Calculated properties

We ran r2SCAN on Ge<sub>2</sub>Si<sub>2</sub>C(0 1 0) surface [Cm, monoclinic] (7.2 Å film) and found that its calculated smallest direct gap is 0.331 eV.
We ran HSEsol on BaZrO3 [R-3c] and found that its calculated smallest direct gap is 4.660 eV. Measurements on BaZrO3 (cubic perovskite, Pm-3m) find a smallest direct gap of 5.3 eV (Γ-Γ).
When Mg<sub>2</sub>Cd<sub>3</sub>Se<sub>2</sub>Te<sub>3</sub>(1 0 0) surface [I-4m2, tetragonal] (8.9 Å film) is calculated with optPBE-vdW, the calculated smallest direct gap is 1.540 eV.
We ran HSE06 on Ga<sub>2</sub>GeSe(1 1 0) surface [I-42d, tetragonal] (6.1 Å film) and found that its calculated smallest direct gap is 0.842 eV.
When ZrMo<sub>2</sub>SiC<sub>4</sub>(11-20) surface [P3m1, trigonal] (6.8 Å film) is calculated with HSE06 (remark: doubtful), the calculated smallest direct gap is 0.397 eV.
We ran HSE06 on Be<sub>2</sub>Zn<sub>3</sub>SSe<sub>4</sub> [Cm, monoclinic] and found that its calculated smallest direct gap is 3.236 eV.
We ran HISS on SrYCuS<sub>3</sub> [P2<sub>1</sub>/m, monoclinic] and found that its calculated smallest direct gap is 2.066 eV.
When the (010) surface of CdZn4Se3Te2 [Imm2] (6.3 Å film) is calculated with r2SCAN, the calculated smallest direct gap is 1.621 eV.
When InAl<sub>2</sub>P<sub>2</sub>Sb(1 0 0) surface [I-4m2, tetragonal] (8.2 Å film) is calculated with sX-LDA, the calculated smallest direct gap is 1.447 eV.
When NaAlSe<sub>2</sub>(1 1 0) surface [I-42d, tetragonal] (9.4 Å film) is calculated with GW (G0W0@r2SCAN), the calculated smallest direct gap is 5.093 eV.
When ZnMoN<sub>2</sub> [P6<sub>3</sub>/mmc, hexagonal] is calculated with r2SCAN, the calculated smallest direct gap is 1.733 eV.
When CaAg<sub>2</sub>SiSe<sub>4</sub>(1 0 0) surface [I222, orthorhombic] (14.1 Å film) is calculated with HISS (remark: doubtful: the cells may differ in a second way, such as a distortion that only some of them made, so their differences needn't come from the stated change), the calculated smallest direct gap is 1.605 eV.
When BaRuIrGe<sub>2</sub>(1 0 0) surface [I-4m2, tetragonal] (8.5 Å film) is calculated with vdW-DF2 (remark: doubtful: the gap is so narrow that the bands may be crossed or inverted), the calculated smallest direct gap is 0.173 eV.
When a (100) surface slab of BiAlO<sub>3</sub> (about 8 Å thick (on the ordered crystal's own axes), with La for the outermost Bi) is calculated with LDA, the calculated smallest direct gap is 2.829 eV.
We ran HSE06 on Zr2TiGeO8 [Cmmm] and found that its calculated smallest direct gap is 3.343 eV.
When KAuC<sub>2</sub>(1 1 0) surface [P4/mmm, tetragonal] (6.0 Å film) is calculated with HSE06, the calculated smallest direct gap is 3.338 eV.
We ran HSE06 on RbZnP(11-20) surface [P6<sub>3</sub>/mmc, hexagonal] (10.1 Å film) and found that its calculated smallest direct gap is 1.831 eV.
When CdHg<sub>2</sub>Se<sub>2</sub>Te(1 1 0) surface [Cmc2<sub>1</sub>, orthorhombic] (13.2 Å film) is calculated with sX-LDA, the calculated smallest direct gap is 1.165 eV.
We ran HSE06 on rubidium hydrosulfide(1 0 0) surface [Cmcm, orthorhombic] (12.2 Å film) and found that its calculated smallest direct gap is 3.952 eV.
We ran PBEsol on InBSb<sub>2</sub>(11-20) surface [P3m1, trigonal] (8.1 Å film) (remark: doubtful: the gap is so narrow that the bands may be crossed or inverted) and found that its calculated smallest direct gap is 0.377 eV.
When a (110) surface slab of CdZnS<sub>2</sub> (about 10 Å thick ({21-30} on the underlying hexagonal axes), with Se for the outermost S) is calculated with HSE06, the calculated smallest direct gap is 2.564 eV.
When GaAl<sub>2</sub>P<sub>3</sub>(1 1 0) surface [C222<sub>1</sub>, orthorhombic] (5.2 Å film) is calculated with LDA, the calculated smallest direct gap is 1.752 eV.
When Nb<sub>3</sub>TeCl<sub>7</sub> [P-3m1, trigonal] is calculated with LDA, the calculated smallest direct gap is 0.638 eV.
When Sr<sub>3</sub>SiCl<sub>2</sub>(1 0 0) surface [Immm, orthorhombic] (12.2 Å film) is calculated with HSE06, the calculated smallest direct gap is 0.577 eV.